Relaxed structures from a DFT study of the reaction N-SiH2Cl* + H → N-SiH2* + HCl (ligand's removal by a hydrogen atom; following N-H* + SiH2Cl2 → N-SiH2Cl* + HCl; the grafted Si is bonded to one NH of the surface) on β-Si3N4(0001) with 6.0 NH2 and 6.0 NH per nm²

They can include metastable forms and reference structures, such as a clean host or a free molecule. Learned potentials proposed many of the starting structures, and made any amorphous part.

A slab (H46N69Si46, net moment 1 μB), relaxed in r2SCAN+rVV10 with the first 60 atoms held:
161
Lattice="13.1581 0 0 -6.5791 11.3953 0 0 0 25" pbc="T T F"
H 10.907 0.976 6
H 6.859 1.361 6
H 1.971 1.461 6
H 4.328 4.775 6
H 0.28 5.159 6
H 8.55 5.26 6
H -2.251 8.573 6
H 6.859 8.958 6
H 1.971 9.058 6
H 4.546 1.866 6.36
H -0.657 2.727 6.36
H 9.268 3.005 6.359
H -2.033 5.664 6.36
H 5.922 6.525 6.36
H 2.69 6.803 6.359
H 4.546 9.463 6.36
H -0.657 10.323 6.36
H -3.89 10.602 6.359
N 8.772 0 7.197
Si 10.487 0.212 7.197
Si 7.731 1.378 7.197
Si 1.52 2.207 7.197
N -0.203 2.392 7.197
N 4.609 2.426 7.197
N 8.752 2.779 7.197
N 2.193 3.798 7.197
Si 3.908 4.011 7.197
Si 1.152 5.177 7.197
Si 8.099 6.006 7.197
N -1.97 6.225 7.197
N 6.376 6.19 7.197
N 2.173 6.577 7.197
N -4.386 7.597 7.197
Si -2.672 7.809 7.197
Si 7.731 8.975 7.197
Si 1.52 9.804 7.197
N -0.203 9.989 7.197
N 4.609 10.023 7.197
N -4.406 10.375 7.197
N 4.386 0 8.649
N 10.985 1.02 8.649
N 1.97 1.372 8.649
N 6.782 1.406 8.649
Si 5.059 1.591 8.649
Si -1.152 2.42 8.649
Si 9.251 3.586 8.649
N -2.193 3.798 8.649
N 4.406 4.818 8.649
N 0.203 5.205 8.649
N 8.549 5.171 8.649
Si -1.52 5.39 8.649
Si 5.427 6.218 8.649
Si 2.672 7.384 8.649
N 4.386 7.597 8.649
N -2.173 8.617 8.649
N 1.97 8.969 8.649
N 6.782 9.003 8.649
Si 5.059 9.188 8.649
Si -1.152 10.017 8.649
Si -3.908 11.183 8.649
Si 10.49 0.202 10.102
Si 7.74 1.392 10.104
Si 1.511 2.206 10.098
N -0.212 2.401 10.09
N 4.62 2.416 10.099
N 8.764 2.792 10.094
N 2.191 3.802 10.118
Si 3.912 3.997 10.097
Si 1.156 5.183 10.096
Si 8.088 6.012 10.102
N -1.957 6.216 10.095
N 6.357 6.194 10.096
N 2.178 6.593 10.124
N -4.382 7.599 10.12
Si -2.662 7.804 10.106
Si 7.739 8.985 10.101
Si 1.499 9.808 10.095
N -0.219 9.987 10.095
N 4.608 10.005 10.096
N -4.396 10.384 10.091
N 2.191 11.391 10.124
N 10.984 1.018 11.541
N 1.978 1.374 11.537
Si -1.162 2.411 11.545
N 8.536 5.184 11.549
N 6.79 8.999 11.547
N 6.804 1.429 11.555
Si 5.088 1.582 11.559
Si 9.246 3.611 11.555
N -2.19 3.803 11.647
N 4.386 4.819 11.551
N 0.208 5.222 11.552
Si -1.525 5.395 11.563
Si 5.421 6.209 11.56
Si 2.664 7.431 11.564
N -2.156 8.6 11.56
N 1.937 8.977 11.564
Si 5.079 9.194 11.561
Si -1.153 10.005 11.567
Si -3.904 11.19 11.552
N -2.185 11.394 11.65
N 4.371 7.596 11.683
N -0.131 2.388 12.903
N 4.611 2.455 12.95
N 8.738 2.77 12.943
N 6.419 6.206 12.94
N -0.129 10.038 12.939
N 4.586 10.088 12.923
N -4.429 10.331 12.926
Si 10.504 0.265 13.028
Si 7.72 1.407 13.033
Si 1.557 2.161 13.016
Si 3.925 4.003 13.007
Si 1.085 5.013 13.005
Si 8.118 6.005 13.025
N -2.015 6.258 12.954
Si -2.69 7.84 13.031
Si 7.715 8.961 13.023
Si 1.572 9.893 13.002
N 8.796 0.063 13.145
N 2.221 3.764 13.122
N 2.131 6.533 13.084
N 8.765 7.597 13.15
H 3.036 6.198 13.515
H -2.493 5.633 13.608
H 6.089 6.89 13.623
H -3.696 10.307 13.636
H -0.482 10.703 13.629
H 4.234 1.828 13.661
H -0.583 2.793 13.714
H 9.459 2.782 13.661
H 4.319 9.468 13.681
N 10.938 1.134 14.447
N 6.753 1.282 14.449
N 2.119 1.387 14.436
N 4.242 5.008 14.374
N 8.7 5.206 14.435
H 0.033 7.503 14.434
N -2.31 8.783 14.416
N 6.722 8.869 14.429
N 2.145 8.989 14.352
N 0.2 5.005 14.454
H 5.199 5.269 14.57
H -0.685 5.461 14.595
Si 1.488 7.436 14.552
H -1.352 9.02 14.618
H 1.796 0.457 14.659
H 6.126 2.033 14.694
H 8.35 4.286 14.658
H 6.158 9.669 14.682
H 11.9 1.126 14.762
H 10.328 0.981 15.242
H 0.481 4.405 15.216
H 3.772 4.726 15.229
H 2.491 9.502 15.154
H 7.244 0.952 15.271
H 2.174 1.958 15.271
H 8.719 5.784 15.267
H -2.808 8.54 15.263
H 7.194 8.515 15.253
H 2.021 6.782 15.759

A slab (H46N69Si46, net moment 1 μB), relaxed in r2SCAN+rVV10 with the first 60 atoms held:
161
Lattice="13.1581 0 0 -6.5791 11.3953 0 0 0 25" pbc="T T F"
H 10.907 0.976 6
H 6.859 1.361 6
H 1.971 1.461 6
H 4.328 4.775 6
H 0.28 5.159 6
H 8.55 5.26 6
H -2.251 8.573 6
H 6.859 8.958 6
H 1.971 9.058 6
H 4.546 1.866 6.36
H -0.657 2.727 6.36
H 9.268 3.005 6.359
H -2.033 5.664 6.36
H 5.922 6.525 6.36
H 2.69 6.803 6.359
H 4.546 9.463 6.36
H -0.657 10.323 6.36
H -3.89 10.602 6.359
N 8.772 0 7.197
Si 10.487 0.212 7.197
Si 7.731 1.378 7.197
Si 1.52 2.207 7.197
N -0.203 2.392 7.197
N 4.609 2.426 7.197
N 8.752 2.779 7.197
N 2.193 3.798 7.197
Si 3.908 4.011 7.197
Si 1.152 5.177 7.197
Si 8.099 6.006 7.197
N -1.97 6.225 7.197
N 6.376 6.19 7.197
N 2.173 6.577 7.197
N -4.386 7.597 7.197
Si -2.672 7.809 7.197
Si 7.731 8.975 7.197
Si 1.52 9.804 7.197
N -0.203 9.989 7.197
N 4.609 10.023 7.197
N -4.406 10.375 7.197
N 4.386 0 8.649
N 10.985 1.02 8.649
N 1.97 1.372 8.649
N 6.782 1.406 8.649
Si 5.059 1.591 8.649
Si -1.152 2.42 8.649
Si 9.251 3.586 8.649
N -2.193 3.798 8.649
N 4.406 4.818 8.649
N 0.203 5.205 8.649
N 8.549 5.171 8.649
Si -1.52 5.39 8.649
Si 5.427 6.218 8.649
Si 2.672 7.384 8.649
N 4.386 7.597 8.649
N -2.173 8.617 8.649
N 1.97 8.969 8.649
N 6.782 9.003 8.649
Si 5.059 9.188 8.649
Si -1.152 10.017 8.649
Si -3.908 11.183 8.649
N 8.771 -0.001 10.133
Si 10.493 0.201 10.103
Si 7.738 1.391 10.104
Si 1.505 2.208 10.102
N -0.219 2.392 10.095
N 4.618 2.413 10.095
N 8.76 2.792 10.095
N 2.193 3.799 10.131
Si 3.914 3.998 10.102
Si 1.158 5.188 10.102
Si 8.086 6.007 10.102
N -1.962 6.212 10.095
N 6.361 6.19 10.094
N 2.182 6.59 10.095
N -4.386 7.597 10.13
Si -2.665 7.798 10.103
Si 7.738 8.987 10.102
Si 1.505 9.804 10.101
N -0.219 9.988 10.094
N 4.616 10.01 10.096
N -4.4 10.39 10.095
N 4.384 0.002 11.646
N 10.989 1.002 11.557
N 1.952 1.377 11.556
N 6.796 1.42 11.558
Si 5.077 1.587 11.557
Si -1.164 2.409 11.557
Si 9.246 3.602 11.558
N -2.193 3.799 11.649
N 4.412 4.801 11.556
N 0.216 5.223 11.558
N 8.532 5.176 11.556
Si -1.505 5.387 11.558
Si 5.419 6.205 11.556
Si 2.672 7.398 11.553
N -2.169 8.6 11.556
N 1.95 8.969 11.557
N 6.795 9.017 11.557
Si 5.076 9.185 11.556
Si -1.167 10.007 11.554
Si -3.913 11.2 11.556
N 4.389 7.597 11.65
N -0.155 2.424 12.935
N 4.567 2.452 12.939
N 8.75 2.727 12.939
N 6.424 6.219 12.938
N -2.016 6.254 12.938
N 2.191 6.515 12.942
N -0.16 10.026 12.931
N 4.558 10.053 12.936
N -4.406 10.324 12.938
Si 10.477 0.234 13.025
Si 7.719 1.367 13.027
Si 1.539 2.208 13.021
Si 3.901 4.021 13.019
Si 1.144 5.157 13.02
Si 8.119 6.008 13.021
Si -2.68 7.827 13.023
Si 7.724 8.961 13.021
Si 1.53 9.819 13.008
N 8.771 0.002 13.188
N 2.196 3.798 13.182
N -4.386 7.599 13.184
H 4.158 1.819 13.626
H 9.502 2.687 13.627
H -0.498 3.094 13.622
H -2.428 5.621 13.624
H 2.98 6.409 13.585
H 6.082 6.893 13.621
H 4.21 9.419 13.649
H -3.65 10.281 13.621
H -0.505 10.692 13.622
H 1.817 7.926 14.278
N 10.918 1.141 14.423
N 6.726 1.287 14.433
N 2.099 1.379 14.428
N 4.334 4.935 14.421
N 0.147 5.099 14.427
N 8.68 5.178 14.428
N -2.242 8.73 14.428
N 1.995 8.923 14.42
N 6.723 8.894 14.43
H 1.79 0.428 14.565
H 11.898 1.348 14.554
H 6.063 2.028 14.605
H 8.366 4.23 14.574
H 5.313 5.14 14.563
H -0.52 5.846 14.559
H -1.266 8.936 14.584
H 6.092 9.666 14.594
H 10.489 0.818 15.279
H 7.189 0.986 15.279
H 2.043 1.914 15.283
H 3.89 4.634 15.277
H 0.642 4.893 15.284
H 8.64 5.717 15.282
H -2.694 8.432 15.281
H 7.216 8.645 15.277
Si 2.015 9.446 16.05
H 2.996 10.556 16.249
H 2.422 8.296 16.911

A slab (ClH47N69Si46, net moment 1 μB), relaxed in r2SCAN+rVV10 with the first 60 atoms held:
163
Lattice="13.1581 0 0 -6.5791 11.3953 0 0 0 25" pbc="T T F"
H 10.907 0.976 6
H 6.859 1.361 6
H 1.971 1.461 6
H 4.328 4.775 6
H 0.28 5.159 6
H 8.55 5.26 6
H -2.251 8.573 6
H 6.859 8.958 6
H 1.971 9.058 6
H 4.546 1.866 6.36
H -0.657 2.727 6.36
H 9.268 3.005 6.359
H -2.033 5.664 6.36
H 5.922 6.525 6.36
H 2.69 6.803 6.359
H 4.546 9.463 6.36
H -0.657 10.323 6.36
H -3.89 10.602 6.359
N 8.772 0 7.197
Si 10.487 0.212 7.197
Si 7.731 1.378 7.197
Si 1.52 2.207 7.197
N -0.203 2.392 7.197
N 4.609 2.426 7.197
N 8.752 2.779 7.197
N 2.193 3.798 7.197
Si 3.908 4.011 7.197
Si 1.152 5.177 7.197
Si 8.099 6.006 7.197
N -1.97 6.225 7.197
N 6.376 6.19 7.197
N 2.173 6.577 7.197
N -4.386 7.597 7.197
Si -2.672 7.809 7.197
Si 7.731 8.975 7.197
Si 1.52 9.804 7.197
N -0.203 9.989 7.197
N 4.609 10.023 7.197
N -4.406 10.375 7.197
N 4.386 0 8.649
N 10.985 1.02 8.649
N 1.97 1.372 8.649
N 6.782 1.406 8.649
Si 5.059 1.591 8.649
Si -1.152 2.42 8.649
Si 9.251 3.586 8.649
N -2.193 3.798 8.649
N 4.406 4.818 8.649
N 0.203 5.205 8.649
N 8.549 5.171 8.649
Si -1.52 5.39 8.649
Si 5.427 6.218 8.649
Si 2.672 7.384 8.649
N 4.386 7.597 8.649
N -2.173 8.617 8.649
N 1.97 8.969 8.649
N 6.782 9.003 8.649
Si 5.059 9.188 8.649
Si -1.152 10.017 8.649
Si -3.908 11.183 8.649
Si 10.492 0.201 10.104
Si 7.738 1.391 10.104
Si 1.505 2.208 10.102
N -0.22 2.392 10.094
N 4.617 2.414 10.094
N 8.761 2.792 10.094
N 2.192 3.799 10.131
Si 3.914 3.998 10.101
Si 1.158 5.189 10.103
Si 8.087 6.006 10.103
N -1.961 6.212 10.095
N 6.361 6.19 10.094
N 2.183 6.591 10.095
N -4.386 7.597 10.13
Si -2.665 7.797 10.103
Si 7.738 8.987 10.103
Si 1.504 9.803 10.103
N -0.219 9.988 10.094
N 4.616 10.009 10.097
N -4.401 10.39 10.094
N 2.192 11.393 10.135
N 4.381 0.002 11.64
N 10.988 1.002 11.558
N 1.95 1.378 11.556
N 6.796 1.421 11.557
Si 5.077 1.584 11.553
Si -1.164 2.409 11.557
Si 9.247 3.602 11.557
N -2.192 3.8 11.648
N 4.411 4.8 11.556
N 0.218 5.228 11.559
N 8.533 5.176 11.556
Si -1.504 5.387 11.558
Si 5.421 6.204 11.556
Si 2.674 7.399 11.553
N -2.168 8.6 11.556
N 1.945 8.968 11.563
N 6.796 9.017 11.559
Si 5.078 9.186 11.559
Si -1.17 10.009 11.551
Si -3.916 11.201 11.555
N 4.39 7.597 11.651
N -0.154 2.43 12.933
N 4.561 2.445 12.934
N 8.755 2.725 12.937
N 6.425 6.213 12.937
N -2.018 6.253 12.938
N 2.202 6.511 12.944
N -0.165 10.04 12.928
N 4.558 10.055 12.937
N -4.406 10.325 12.936
Si 10.476 0.235 13.029
Si 7.719 1.37 13.027
Si 1.538 2.209 13.021
Si 3.901 4.014 13.015
Si 1.146 5.158 13.022
Si 8.12 6.007 13.022
Si -2.682 7.827 13.022
Si 7.724 8.962 13.024
Si 1.523 9.821 13.014
N 8.769 0.002 13.199
N 2.197 3.798 13.183
N -4.386 7.598 13.184
H 4.154 1.813 13.622
H 9.51 2.677 13.622
H -0.498 3.1 13.62
H -2.431 5.621 13.623
H 2.999 6.396 13.574
H 6.073 6.877 13.627
H -3.654 10.288 13.624
H -0.509 10.713 13.612
H 4.253 9.423 13.672
H 1.894 7.903 14.228
N 10.918 1.155 14.418
N 6.718 1.305 14.428
N 2.095 1.378 14.429
N 4.352 4.909 14.425
N 0.148 5.104 14.427
N 8.682 5.178 14.427
N -2.237 8.732 14.423
N 1.947 8.907 14.424
N 6.733 8.898 14.435
H 11.902 1.361 14.525
H 1.776 0.431 14.57
H 6.059 2.055 14.578
H 8.38 4.225 14.569
H 5.332 5.106 14.567
H -0.518 5.853 14.554
H -1.257 8.938 14.556
H 6.088 9.649 14.631
H 4.432 7.451 14.937
H 10.537 0.792 15.281
H 7.195 1.047 15.281
H 2.038 1.916 15.282
H 3.901 4.622 15.282
H 0.64 4.901 15.286
H 8.642 5.712 15.284
H -2.671 8.425 15.283
H 7.192 8.584 15.277
Si 2.029 9.346 16.049
H 1.2 10.532 16.36
Cl 3.936 9.902 16.701
H 1.66 8.199 16.907

A slab (ClH47N69Si46, net moment 1 μB), relaxed in r2SCAN+rVV10 with the first 60 atoms held:
163
Lattice="13.1581 0 0 -6.5791 11.3953 0 0 0 25" pbc="T T F"
H 10.907 0.976 6
H 6.859 1.361 6
H 1.971 1.461 6
H 4.328 4.775 6
H 0.28 5.159 6
H 8.55 5.26 6
H -2.251 8.573 6
H 6.859 8.958 6
H 1.971 9.058 6
H 4.546 1.866 6.36
H -0.657 2.727 6.36
H 9.268 3.005 6.359
H -2.033 5.664 6.36
H 5.922 6.525 6.36
H 2.69 6.803 6.359
H 4.546 9.463 6.36
H -0.657 10.323 6.36
H -3.89 10.602 6.359
N 8.772 0 7.197
Si 10.487 0.212 7.197
Si 7.731 1.378 7.197
Si 1.52 2.207 7.197
N -0.203 2.392 7.197
N 4.609 2.426 7.197
N 8.752 2.779 7.197
N 2.193 3.798 7.197
Si 3.908 4.011 7.197
Si 1.152 5.177 7.197
Si 8.099 6.006 7.197
N -1.97 6.225 7.197
N 6.376 6.19 7.197
N 2.173 6.577 7.197
N -4.386 7.597 7.197
Si -2.672 7.809 7.197
Si 7.731 8.975 7.197
Si 1.52 9.804 7.197
N -0.203 9.989 7.197
N 4.609 10.023 7.197
N -4.406 10.375 7.197
N 4.386 0 8.649
N 10.985 1.02 8.649
N 1.97 1.372 8.649
N 6.782 1.406 8.649
Si 5.059 1.591 8.649
Si -1.152 2.42 8.649
Si 9.251 3.586 8.649
N -2.193 3.798 8.649
N 4.406 4.818 8.649
N 0.203 5.205 8.649
N 8.549 5.171 8.649
Si -1.52 5.39 8.649
Si 5.427 6.218 8.649
Si 2.672 7.384 8.649
N 4.386 7.597 8.649
N -2.173 8.617 8.649
N 1.97 8.969 8.649
N 6.782 9.003 8.649
Si 5.059 9.188 8.649
Si -1.152 10.017 8.649
Si -3.908 11.183 8.649
Si 10.492 0.202 10.103
Si 7.738 1.391 10.104
Si 1.504 2.208 10.102
N -0.22 2.391 10.096
N 4.619 2.413 10.095
N 8.76 2.793 10.095
N 2.192 3.799 10.131
Si 3.914 3.998 10.102
Si 1.158 5.188 10.102
Si 8.086 6.006 10.103
N -1.962 6.212 10.095
N 6.361 6.19 10.095
N 2.182 6.59 10.094
N -4.386 7.597 10.131
Si -2.664 7.798 10.103
Si 7.739 8.987 10.101
Si 1.504 9.804 10.101
N -0.22 9.987 10.094
N 4.617 10.011 10.096
N -4.4 10.389 10.094
N 2.192 11.394 10.134
N 4.385 0.002 11.643
N 10.986 1.003 11.558
N 1.95 1.376 11.556
N 6.799 1.419 11.558
Si 5.08 1.586 11.555
Si -1.165 2.408 11.558
Si 9.245 3.602 11.558
N -2.193 3.799 11.65
N 4.41 4.802 11.556
N 0.216 5.223 11.558
N 8.532 5.177 11.558
Si -1.506 5.387 11.558
Si 5.418 6.205 11.555
Si 2.672 7.399 11.552
N 4.389 7.598 11.649
N -2.169 8.6 11.558
N 1.948 8.97 11.558
N 6.796 9.014 11.557
Si 5.076 9.186 11.556
Si -1.167 10.007 11.554
Si -3.911 11.202 11.553
N -0.155 2.423 12.936
N 4.564 2.451 12.934
N 8.751 2.725 12.937
N 6.424 6.218 12.935
N -2.018 6.253 12.939
N 2.196 6.509 12.939
N -0.161 10.027 12.932
N 4.565 10.058 12.934
N -4.401 10.323 12.935
Si 10.475 0.234 13.029
Si 7.717 1.368 13.033
Si 1.538 2.207 13.021
Si 3.9 4.019 13.017
Si 1.144 5.155 13.019
Si 8.118 6.006 13.024
Si -2.678 7.827 13.027
Si 7.731 8.961 13.012
Si 1.528 9.818 13.012
N 2.195 3.796 13.182
N -4.387 7.598 13.19
N 2.191 11.394 13.202
H 4.165 1.818 13.625
H 9.5 2.691 13.628
H -0.498 3.094 13.623
H -2.427 5.62 13.626
H 2.987 6.406 13.579
H 6.053 6.852 13.64
H -3.643 10.277 13.617
H -0.509 10.69 13.624
H 4.25 9.419 13.66
H 1.816 7.896 14.22
N 10.918 1.142 14.425
N 6.719 1.304 14.427
N 2.1 1.378 14.427
N 4.335 4.922 14.422
N 0.148 5.103 14.427
N 8.673 5.176 14.431
N -2.244 8.731 14.431
N 1.977 8.891 14.404
N 6.738 8.948 14.442
H 1.798 0.426 14.57
H 11.894 1.357 14.564
H 6.055 2.041 14.602
H 8.359 4.228 14.578
H 5.311 5.122 14.582
H -0.518 5.851 14.559
H -1.271 8.947 14.593
H 6.15 9.757 14.591
H 4.856 7.872 15.081
H 7.116 0.927 15.275
H 10.469 0.853 15.282
H 2.059 1.914 15.283
H 3.869 4.645 15.275
H 0.641 4.895 15.284
H 8.64 5.714 15.285
H -2.697 8.439 15.285
H 7.238 8.71 15.288
Si 2.21 9.305 16.02
H 3.244 10.348 16.203
H 2.518 8.098 16.815
Cl 0.503 10.13 16.904

A slab (ClH47N69Si46, net moment 1 μB), relaxed in r2SCAN+rVV10 with the first 60 atoms held:
163
Lattice="13.1581 0 0 -6.5791 11.3953 0 0 0 25" pbc="T T F"
H 10.907 0.976 6
H 6.859 1.361 6
H 1.971 1.461 6
H 4.328 4.775 6
H 0.28 5.159 6
H 8.55 5.26 6
H -2.251 8.573 6
H 6.859 8.958 6
H 1.971 9.058 6
H 4.546 1.866 6.36
H -0.657 2.727 6.36
H 9.268 3.005 6.359
H -2.033 5.664 6.36
H 5.922 6.525 6.36
H 2.69 6.803 6.359
H 4.546 9.463 6.36
H -0.657 10.323 6.36
H -3.89 10.602 6.359
N 8.772 0 7.197
Si 10.487 0.212 7.197
Si 7.731 1.378 7.197
Si 1.52 2.207 7.197
N -0.203 2.392 7.197
N 4.609 2.426 7.197
N 8.752 2.779 7.197
N 2.193 3.798 7.197
Si 3.908 4.011 7.197
Si 1.152 5.177 7.197
Si 8.099 6.006 7.197
N -1.97 6.225 7.197
N 6.376 6.19 7.197
N 2.173 6.577 7.197
N -4.386 7.597 7.197
Si -2.672 7.809 7.197
Si 7.731 8.975 7.197
Si 1.52 9.804 7.197
N -0.203 9.989 7.197
N 4.609 10.023 7.197
N -4.406 10.375 7.197
N 4.386 0 8.649
N 10.985 1.02 8.649
N 1.97 1.372 8.649
N 6.782 1.406 8.649
Si 5.059 1.591 8.649
Si -1.152 2.42 8.649
Si 9.251 3.586 8.649
N -2.193 3.798 8.649
N 4.406 4.818 8.649
N 0.203 5.205 8.649
N 8.549 5.171 8.649
Si -1.52 5.39 8.649
Si 5.427 6.218 8.649
Si 2.672 7.384 8.649
N 4.386 7.597 8.649
N -2.173 8.617 8.649
N 1.97 8.969 8.649
N 6.782 9.003 8.649
Si 5.059 9.188 8.649
Si -1.152 10.017 8.649
Si -3.908 11.183 8.649
Si 10.492 0.202 10.103
Si 7.738 1.391 10.104
Si 1.505 2.208 10.102
N -0.22 2.392 10.095
N 4.619 2.414 10.095
N 8.761 2.792 10.095
N 2.192 3.799 10.131
Si 3.914 3.998 10.102
Si 1.158 5.189 10.102
Si 8.086 6.006 10.103
N -1.962 6.212 10.095
N 6.361 6.19 10.094
N 2.182 6.59 10.094
N -4.386 7.597 10.131
Si -2.664 7.798 10.103
Si 7.739 8.987 10.101
Si 1.504 9.804 10.101
N -0.22 9.987 10.094
N 4.617 10.01 10.095
N -4.4 10.389 10.094
N 2.192 11.393 10.134
N 4.385 0.002 11.643
N 10.986 1.003 11.558
N 1.95 1.376 11.556
N 6.798 1.42 11.558
Si 5.08 1.586 11.555
Si -1.165 2.408 11.558
Si 9.245 3.602 11.557
N -2.193 3.799 11.649
N 4.41 4.801 11.556
N 0.216 5.224 11.558
N 8.531 5.176 11.558
Si -1.505 5.387 11.558
Si 5.418 6.205 11.555
Si 2.672 7.399 11.552
N 4.389 7.598 11.649
N -2.169 8.6 11.558
N 1.948 8.969 11.558
N 6.796 9.015 11.556
Si 5.076 9.186 11.555
Si -1.167 10.007 11.554
Si -3.912 11.201 11.554
N -0.155 2.423 12.936
N 4.563 2.451 12.934
N 8.751 2.725 12.936
N 6.424 6.221 12.935
N -2.018 6.253 12.939
N 2.197 6.509 12.94
N -0.162 10.027 12.933
N 4.562 10.057 12.934
N -4.401 10.322 12.935
Si 10.474 0.234 13.028
Si 7.717 1.368 13.033
Si 1.538 2.207 13.021
Si 3.899 4.019 13.017
Si 1.145 5.155 13.02
Si 8.118 6.006 13.024
Si -2.678 7.827 13.027
Si 7.731 8.96 13.012
Si 1.528 9.818 13.012
N 8.769 -0.001 13.201
N 2.194 3.796 13.182
N -4.387 7.598 13.188
H 4.164 1.818 13.626
H 9.499 2.692 13.628
H -0.499 3.094 13.623
H -2.426 5.62 13.626
H 2.989 6.403 13.579
H 6.059 6.863 13.636
H -3.643 10.275 13.616
H -0.51 10.69 13.625
H 4.238 9.418 13.655
H 1.828 7.898 14.221
N 10.919 1.14 14.425
N 6.719 1.305 14.427
N 2.1 1.378 14.427
N 4.337 4.925 14.421
N 0.147 5.102 14.427
N 8.675 5.175 14.43
N -2.245 8.731 14.431
N 1.981 8.894 14.405
N 6.733 8.944 14.438
H 1.799 0.424 14.568
H 11.895 1.354 14.563
H 6.054 2.042 14.601
H 8.36 4.227 14.574
H 5.314 5.129 14.571
H -0.518 5.851 14.559
H -1.274 8.949 14.595
H 6.138 9.749 14.58
H 4.801 7.848 15.079
H 10.472 0.847 15.282
H 7.117 0.931 15.276
H 2.057 1.912 15.283
H 3.88 4.645 15.277
H 0.64 4.894 15.284
H 8.635 5.713 15.284
H -2.699 8.439 15.285
H 7.228 8.709 15.288
Si 2.175 9.313 16.025
H 3.173 10.387 16.223
H 2.508 8.116 16.825
Cl 0.431 10.087 16.882
